| crystal | space group | case | experiment | method | remark | result |
|---|---|---|---|---|---|---|
| NaCd2ScTe4 | P-3m1 | - | - | r2SCAN | - | enthalpy of formation -0.95 eV per atom |
| cubic cadmium peroxide | - | - | - | r2SCAN | - | calculated min. direct gap 1.95 eV |
| Y2CI2 | R-3m | - | - | r2SCAN+rVV10 | - | volume 26.9 Å3/atom |
| LaPt4B4 | P42/n | - | - | PBE | - | volume 14.0 Å3/atom |
| Li6PdSn | Fm-3m | - | - | r2SCAN | - | calculated density 3.35 g/cc; energy relative to the most stable decomposition products 121 meV per atom; E_coh 2.36 eV per atom; density of states at the Fermi energy 0.34 per eV per atom |
| La3Au3Bi4 | I-43d | - | - | PBE | - | calculated density 10.75 g/cc; energy relative to the most stable decomposition products -67 meV per atom; E_coh 4.03 eV per atom |
| Na6CuF8 | P-6m2 | - | - | r2SCAN | - | net spin moment 0.00 Bohr magnetons per atom |
| potassium tetrachlorochromate(II) (K2CrCl4) | Cmce | - | - | r2SCAN | - | net spin moment 0.57 Bohr magnetons per atom |
| CsZnGaS3 | P2221 | - | - | r2SCAN | - | volume 24.2 Å3/atom |
| NiAlSi | P4/nmm | no spin | - | r2SCAN | - | calculated density 4.56 g/cc; E_coh 4.78 eV per atom; density of states at the Fermi energy 0.306 per eV per atom |
| LiNbNi2As2 | R3m | - | - | r2SCAN | - | volume 14.9 Å3/atom |
| γ-molybdenum monocarbide | - | - | density = 8.774 g/cm³ (WC type, 298 K, theoretical, from lattice constants) | r2SCAN | - | calculated density 8.63 g/cc; energy relative to the most stable decomposition products -47 meV per atom; density of states at the Fermi energy 0.19 per eV per atom |
| LaVON2 | Pma2 | - | - | r2SCAN+D4 | - | volume 12.2 Å3/atom |
| LaSn | Pnma | - | - | PBE | - | enthalpy of formation -0.80 eV per atom |
| NaLaTe4 | P4/nbm | - | - | HSE06 | - | calculated VBM–CBM gap 0.86 eV |
| PaSbTe | I4/mmm | no spin | - | r2SCAN+rVV10 | - | shear modulus 42.3 GPa; E 108 GPa |
| Li4Ir3SnC | P3 | - | - | r2SCAN | - | net spin moment 0.00 Bohr magnetons per atom |
| Co3Fe6Ge3O16 | Cm | - | - | r2SCAN+U | - | enthalpy of formation -1.62 eV per atom |
| chromium trifluoride (CrF3) | Fddd | - | CrF3 (R-3c): ordered moment = 3 μB (for Cr, 4.2 K) | r2SCAN+U | - | largest local moment 2.40 μB; magnetisation μ_0M 0.00 T; energy by which FM order is favored over the best competing order -22 meV per magnetic atom |
| Ba4Zn2Ta2O11 | I4/mmm | - | - | r2SCAN | - | enthalpy of formation -2.90 eV per atom |
| Li2NbO2F | P6_3/mmc | - | - | PBEsol | - | calculated density 4.85 g/cc |
| CrAsTe3 | R-3m | - | - | r2SCAN+rVV10 | the magnetic order is undecided | largest local moment 3.24 μB; magnetisation μ_0M 0.00 T; energy by which FM order is favored over the best competing order -0.6 meV per magnetic atom |
| magnesium metatitanate (MgTiO3) | R3 | no spin | MgTiO3 (rhombohedral, R-3): density = 3.84 g/cm³ | r2SCAN+U | - | calculated density 3.86 g/cc |
| lithium manganese orthosilicate (Li2MnSiO4) | I-4 | - | - | r2SCAN+U | - | largest local moment 4.03 μB; magnetisation μ_0M 0.00 T; energy by which FM order is favored over the best competing order -4 meV per magnetic atom |
| Mn2NiCu2 | C2/m | - | - | r2SCAN | - | enthalpy of formation -0.11 eV per atom |
| NbBeB | P-6m2 | - | - | PBE | - | volume 10.1 Å3/atom |
| Zr5GaGe3 | Cmcm | - | - | r2SCAN | - | enthalpy of formation -0.81 eV per atom |
| Cu2Mg2S3 | R-3m | - | - | r2SCAN | - | volume 16.0 Å3/atom |
| Hf5Pt3B | P63/mcm | - | - | r2SCAN+rVV10 | - | volume 17.3 Å3/atom |
| RbLu2F7 | P4/mbm | - | - | PBE | - | enthalpy of formation -3.75 eV per atom |
| KTl2PdCl5 | P4/mmm | - | - | HSE06 | - | net spin moment 0.00 Bohr magnetons per atom |
| KSn2As2 | P6_3/mmc | - | - | r2SCAN | - | calculated density 4.95 g/cc; energy relative to the most stable decomposition products 19 meV per atom; E_coh 2.97 eV per atom; density of states at the Fermi energy 0.33 per eV per atom |